Simulation summary

Calculations on cubic Al16 Pd7 Ti6 [Fm-3m] with r2SCAN yield a crystallographic density D_x of 5.42 g/cm^3, a ΔE vs. competing phases of 16 meV/atom, an energy of cohesion of 4.62 eV per atom and a density of states at the Fermi level of 0.27 per eV per atom.
With rev-vdW-DF2, we obtain for trigonal Bi4 Sb2 Te3 [P-3m1] a crystallographic density D_x of 8.03 g/cm^3 and a ΔE vs. competing phases of 41 meV/atom.
With r²SCAN+rVV10, we obtain for Ni7PtSi8 [P-1] a crystallographic density D_x of 7.04 g/cm^3, a ΔE vs. competing phases of 6 meV/atom, an energy of cohesion of 5.45 eV per atom and a density of states at the Fermi level of 0.26 per eV per atom.
Calculations on monoclinic B1 Cu3 O5 [P21/c] with r2SCAN yield a crystallographic density D_x of 5.18 g/cm^3, a ΔE vs. competing phases of 24 meV/atom and an energy of cohesion of 4.78 eV per atom.
With r²SCAN+rVV10, we obtain for triclinic Na2PbO2 (sodium plumbite) [P-1] a crystallographic density D_x of 5.78 g/cm^3, a ΔE vs. competing phases of 27 meV/atom and an energy of cohesion of 3.65 eV per atom.
With r²SCAN+U, we obtain for monoclinic Fe4 O9 Ti2 [C2/c] a crystallographic density D_x of 4.89 g/cm^3 and a ΔE vs. competing phases of 11 meV/atom.
Calculations on MnGeO3 [C2/c] with r²SCAN+U yield a crystallographic density D_x of 4.89 g/cm^3 and a ΔE vs. competing phases of -11 meV/atom. In experiments on MnGeO3 (orthopyroxene (enstatite type), Pbca), the density is 4.777 g/cm³ (X-ray lattice constants).
Calculations on trigonal Li2 Pb2 S3 [P-3m1] with r²SCAN+rVV10 yield a crystallographic density D_x of 5.67 g/cm^3, a ΔE vs. competing phases of 98 meV/atom and an energy of cohesion of 3.60 eV per atom.
With r2SCAN, we obtain for tetragonal Hg1 K2 O2 [I4/mmm] a crystallographic density D_x of 4.86 g/cm^3, a ΔE vs. competing phases of -224 meV/atom and an energy of cohesion of 2.77 eV per atom.
With r2SCAN, we obtain for tetragonal Ti2C (dititanium carbide) [I41/amd] a crystallographic density D_x of 4.47 g/cm^3, a ΔE vs. competing phases of 56 meV/atom, an energy of cohesion of 6.35 eV per atom and a density of states at the Fermi level of 0.66 per eV per atom.
With r2SCAN, we obtain for tetragonal Cu1 Fe1 Ta4 [P4/mcc] a crystallographic density D_x of 14.74 g/cm^3, a ΔE vs. competing phases of 39 meV/atom, an energy of cohesion of 6.73 eV per atom and a density of states at the Fermi level of 0.79 per eV per atom.
Calculations on wolframite-type magnesium molybdate with r2SCAN yield a crystallographic density D_x of 4.69 g/cm^3 and an energy of cohesion of 5.60 eV per atom.
Calculations on monoclinic Co5 Ga1 Mn6 [Cm] with r2SCAN yield a crystallographic density D_x of 8.05 g/cm^3, a ΔE vs. competing phases of 37 meV/atom, an energy of cohesion of 4.00 eV per atom and a density of states at the Fermi level of 0.41 per eV per atom.
With r²SCAN+rVV10, we obtain for tetragonal Ba1 La2 O5 Zn1 [I4/mcm] a crystallographic density D_x of 6.82 g/cm^3, a ΔE vs. competing phases of -29 meV/atom and an energy of cohesion of 6.09 eV per atom.
With r2SCAN, we obtain for η6-Cu5Sn4 [C2] a crystallographic density D_x of 8.37 g/cm^3, a ΔE vs. competing phases of 27 meV/atom, an energy of cohesion of 3.59 eV per atom and a density of states at the Fermi level of 0.32 per eV per atom.
With r²SCAN+rVV10, we obtain for tetragonal In5 Li1 S8 [P-42m] a crystallographic density D_x of 4.01 g/cm^3, a ΔE vs. competing phases of 64 meV/atom and an energy of cohesion of 3.63 eV per atom.